Calculated properties

[hybrid DFT (HSE06)] AlN (Fm-3m): calculated band gap = 5.98 eV [observed: AlN (phase not stated): band gap = 5.9 eV (298 K, listed as indirect)]
[HSE06@PBE] triclinic Re3S4Cl (P-1): calculated band gap = 1.92 eV
[r2SCAN+D4] cubic CaAu2Cd (Fm-3m): calculated band gap = 0.00 eV
[DFT (PBE)] orthorhombic Nb2VSn(010) slab (Ama2), d_slab = 3.7 Å: calculated band gap = 0.00 eV
[rev-vdW-DF2] orthorhombic ordered Sn0.5Ge0.5Se (Pmc21), isolated sheet, 2L: calculated band gap = 0.76 eV
[DFT-LDA] α-MoSi2 (I4/mmm), (100) surface, 6.4 Å film: calculated band gap = 0.00 eV
[hybrid DFT (HSE06)] rhombohedral antimony telluride (R-3m), isolated sheet, 2L: calculated band gap = 0.59 eV [observed: bulk Sb2Te3 (rhombohedral, R-3m): band gap = 0.3 eV]
[DFT (r2SCAN)] cubic NiCu2(110) slab (Fm-3m), d_slab = 9.4 Å: calculated band gap = 0.00 eV
[DFT-LDA] monoclinic Ga2Al2GeO8 (C2/m): calculated band gap = 2.86 eV
[DFT (PBEsol)] ZrNb3C4 (R-3m), (11-20) surface, 4.8 Å film: calculated band gap = 0.00 eV
[DFT (PBE)] trigonal Si2CGe(11-20) slab (P3m1), d_slab = 6.8 Å (remark: doubtful: the gap is so narrow that the bands may be crossed or inverted): calculated band gap = 0.11 eV
[HSE06@PBE] ordered Ga0.6Al0.4Sb, (11-20)-oriented slab, parent-cubic {110} orientation, with a thickness of about 9 Å: calculated band gap = 1.22 eV